## gas-phase dissociation HfCl2(NEtMe)⁺ (rearranged) → HfCl(NEtMe) + Cl⁺
ωB97M-V//ωB97X-D3(BJ) results
remark: not checked against measurements; the spin-orbit correction may lower a closed shell slightly too much
reaction energy for dissociation at 0 K: 11.71 eV

## gas-phase dissociation Cu(OiPr)⁻ → Cu + OiPr⁻
ωB97M-V//ωB97X-D3(BJ) results
remark: not checked against measurements
reaction energy for dissociation at 0 K: 1.91 eV

## anion dissociation (SiCl₂(OH)₂⁻ → SiCl(OH)₂⁻ + Cl, gas phase)
ωB97M-V//ωB97X-D3(BJ) results
remark: not checked against measurements
reaction energy for dissociation at 0 K: 2.93 eV

## the gas-phase dissociation AsH2(SiH3)⁺ → AsH2⁺ + SiH3
ωB97M-V//ωB97X-D3(BJ) results
remark: not checked against measurements
reaction energy for dissociation at 0 K: 3.20 eV

## the gas-phase dissociation Ti(OiPr)2⁻ → Ti(OiPr) + OiPr⁻
ωB97M-V//ωB97X-D3(BJ) results
remark: not checked against measurements; a ground state's spin is unsure
reaction energy for dissociation at 0 K: 3.88 eV

## gas-phase dissociation MoCpCl(CO)⁻ → MoCl(CO) + Cp⁻
ωB97M-V//ωB97X-D3(BJ) results
remark: not checked against measurements
reaction energy for dissociation at 0 K: 3.45 eV

## the gas-phase dissociation Ir(EtCp)(cod)⁺ → Ir(cod) + EtCp⁺, cod: 1,5-cyclooctadiene
ωB97M-V//ωB97X-D3(BJ) results
remark: not checked against measurements; a ground state's spin is unsure
reaction energy for dissociation at 0 K: 6.48 eV

## cleavage of free GeOI₂⁺ into GeOI and I with the charge retained on the I fragment
ωB97M-V//ωB97X-D3(BJ) results
remark: not checked against measurements
reaction energy for dissociation at 0 K: 2.77 eV

## anion dissociation (SbCl₂⁻ → SbCl⁻ + Cl, gas phase)
ωB97M-V//ωB97X-D3(BJ) results
remark: not checked against measurements; a ground state's spin is unsure
reaction energy for dissociation at 0 K: 3.55 eV

## the gas-phase dissociation HfF4(PH3)⁻ → HfF3(PH3) + F⁻
ωB97M-V//ωB97X-D3(BJ) results
remark: not checked against measurements
reaction energy for dissociation at 0 K: 3.82 eV

## gas-phase dissociation Te(NMe2)⁻ → Te + NMe2⁻
ωB97M-V//ωB97X-D3(BJ) results
remark: not checked against measurements
reaction energy for dissociation at 0 K: 2.98 eV

## gas-phase dissociation TiCl4(NMe3)⁺ (in loosely held pieces) → TiCl4⁺ + NMe3
ωB97M-V//ωB97X-D3(BJ) results
remark: not checked against measurements
reaction energy for dissociation at 0 K: 3.90 eV

## MoF₅(OH)⁻(g) → MoF₅⁻(g) + OH(g)
ωB97M-V//ωB97X-D3(BJ) results
remark: not checked against measurements
reaction energy for dissociation at 0 K: 3.19 eV

## gas-phase fragmentation of the rearranged IrO₂I₂⁺ cation to IrOI₂⁺ and atomic oxygen
ωB97M-V//ωB97X-D3(BJ) results
remark: not checked against measurements; a ground state's spin is unsure
reaction energy for dissociation at 0 K: 3.58 eV

## gas-phase dissociation ScCl3(C2H4)⁺ (rearranged) → ScCl3⁺ + C2H4
ωB97M-V//ωB97X-D3(BJ) results
remark: not checked against measurements
reaction energy for dissociation at 0 K: 1.50 eV

## the gas-phase dissociation Ga(NCO)2⁺ → Ga(NCO) + NCO⁺
ωB97M-V//ωB97X-D3(BJ) results
remark: not checked against measurements
reaction energy for dissociation at 0 K: 5.62 eV

## gas-phase dissociation EtPO3H2⁺ → CH2P(O)(OH)2⁺ (rearranged) + CH3, parent molecule: ethylphosphonic acid
ωB97M-V//ωB97X-D3(BJ) results
remark: not checked against measurements
reaction energy for dissociation at 0 K: 1.99 eV

## the gas-phase dissociation InH2(SiMe3)⁺ (in loosely held pieces) → InH(SiMe3)⁺ + H
ωB97M-V//ωB97X-D3(BJ) results
remark: not checked against measurements
reaction energy for dissociation at 0 K: 1.96 eV

## cleavage of free RuH(PF₃)₃⁺ into Ru(PF₃)₃ and H with the charge retained on the H fragment
ωB97M-V//ωB97X-D3(BJ) results
remark: not checked against measurements; a ground state's spin is unsure
reaction energy for dissociation at 0 K: 9.09 eV

## dissociation of WO(OH)₂⁻ into W(OH)₂ and O⁻ in the gas phase
ωB97M-V//ωB97X-D3(BJ) results
remark: not checked against measurements; a ground state's spin is unsure
reaction energy for dissociation at 0 K: 6.72 eV

## gas-phase dissociation Si(nPr)F2⁺ → SiF2 + nPr⁺ (rearranged)
ωB97M-V//ωB97X-D3(BJ) results
remark: not checked against measurements
reaction energy for dissociation at 0 K: 1.54 eV

## gas-phase dissociation CoCp(CO)⁺ → Co(CO)⁺ + Cp
ωB97M-V//ωB97X-D3(BJ) results
remark: not checked against measurements; unsure, as CCSD(T) disagrees; a ground state's spin is unsure
reaction energy for dissociation at 0 K: 3.24 eV

## the gas-phase dissociation Ta(NtBu)F⁻ → Ta(NtBu)⁻ + F
ωB97M-V//ωB97X-D3(BJ) results
remark: not checked against measurements
reaction energy for dissociation at 0 K: 7.09 eV

## dissociation of RuI(CO)⁻ into Ru(CO) and I⁻ in the gas phase
ωB97M-V//ωB97X-D3(BJ) results
remark: not checked against measurements
reaction energy for dissociation at 0 K: 2.04 eV